DFT results

Within rSCAN, a nanosheet of BiSbSTe2 (Cm) (2-layer) (remark: doubtful) is found to have an ionization energy of 4.6 eV.
Within HSE06, Sc3NO3 (P21/m) is found to have a calculated energy band gap of 2.4 eV.
Within r²SCAN, the neutral sodium vacancy in Na2IrF6 (P-31m) (27-site supercell, all Δμ = 0 relative to the elemental phases) (remark: doubtful) is found to have a ΔEf of 4.2 eV.
Within HSE06, a (110) slab of BaYAgSe3 (Cmcm) (8.1-Å-thick slab) is found to have a surface energy of 0.5 J/m².
Within r²SCAN+SOC, a (100) slab of Cu5GaAl2 (I4/mmm) (10.5-Å-thick slab) (remark: doubtful: it includes the strain energy of another functional's geometry) is found to have a surface energy of 1.2 J/m².
Within r²SCAN, a substitutional barium impurity at the lanthanum site in La2Au3GaAl4 (C222) (on 1 of 6 sublattice sites) is found to have a length of lattice vector a of 6.293 Å, a unit-cell edge length b of 6.301 Å, a unit cell dimension c of 10.57 Å, an average bond length at the dopant site (16 nearest neighbors) of 3.461 Å and a ΔV_atom/V_atom of 1.482 %.
Within HISS, a (001) slab of Sc3Ag2Ga4 (C2/m) (14.5-Å-thick slab) is found to have a density of states N(E) averaged over approximately EF ± 0.2 eV of 0.311 states/eV per atom.
A substitutional cobalt impurity at the palladium site in PdCuGaO4 (Imma) (on 1 of 4 sublattice sites) was studied in AM05+SOC, where its net μ_spin per cell equals 0.950 μB, its max. atomic spin moment ms equals 0.224 μB and its max. abs. orbital moment on a single atom equals 0.028 μB.